{"formula": "Mg3NiGa3", "sg": "C2/m", "case": "(001) surface", "xc": "r2SCAN meta-GGA", "remark": "on (001), next to Ga and Mg", "barrier to splitting gaseous H2 in r2SCAN [eV]": 0.556, "transition-state energy for splitting H2 in r2SCAN [eV]": 0.56, "energy of H2's fragments side by side in r2SCAN [eV]": -0.24}
{"formula": "monoclinic Ni7 Ti3", "sg": "C2/m", "case": "Hᵢ center", "xc": "r2SCAN meta-GGA", "binding energy of one added H atom [eV]": 0.01, "volume that one added H atom takes up [Å³]": 2.3, "change of the cell's net moment with one H atom added [μB]": 0.00}
{"formula": "monoclinic O6 Sn3 W1", "sg": "C2/c", "xc": "HSE06 hybrid DFT", "mass that the first step gives off as O2 [%]": 5.0}
{"formula": "monoclinic germanium monophosphide", "sg": "C2/m", "xc": "r2SCAN+rVV10", "shear modulus [GPa]": 27, "Young's modulus [GPa]": 65}
{"formula": "Mg3Nb2O8", "sg": "C2/c", "case": "(310) surface", "xc": "r2SCAN meta-GGA", "surface energy [J/m²]": 1.0}
{"formula": "HoRhIn", "sg": "P-62m", "case": "(11-21) surface", "xc": "r2SCAN meta-GGA", "remark": "on the RhIn side of (11−21), with the saddle 0.78 eV below the gas", "barrier to splitting gaseous H2O in r2SCAN [eV]": 0.00}
{"formula": "tetragonal Ba2 Hf1 O6 Ti1", "sg": "P4mm", "xc": "r2SCAN (on a learned potential's structures, which DFT didn't relax again where its forces were small, with any size correction from that potential's own relaxations)", "migration barrier for O by vacancies in all three directions [eV]": 1.68}
{"formula": "orthorhombic Ni1 Sr3 Zn2", "sg": "Pnma", "case": "(201) surface plane", "xc": "r2SCAN+rVV10", "surface energy [J/m²]": 0.6}
{"formula": "ZrSnO4", "sg": "Cmmm", "case": "interstitial Cu", "xc": "a hydrogen-like model (on r2SCAN's band mass)", "remark": "a hydrogen-like estimate", "defect's donor level, below the conduction-band bottom [eV]": 0.02}
{"formula": "trigonal Bi2 Ge2 S5", "sg": "P3̄m1", "case": "Cd_Bi center", "xc": "a hydrogen-like model (on r2SCAN+rVV10's band mass)", "remark": "a hydrogen-like estimate", "defect's acceptor level, above the valence-band top [eV]": 0.00, "defect's deepest level, from the nearer band edge [eV]": 0.00}
{"formula": "InAlSe2", "sg": "I4/mcm", "xc": "r2SCAN meta-GGA", "density [g/cm³]": 4.77, "energy above competing phases [meV/atom]": 50, "cohesive energy [eV/atom]": 3.56}
{"formula": "CoAl3", "sg": "C2/m", "case": "interstitial O", "xc": "r2SCAN meta-GGA", "binding energy of one added O atom [eV]": 3.12, "volume that one added O atom takes up [Å³]": 5.0, "change of the cell's net moment with one O atom added [μB]": 0.00}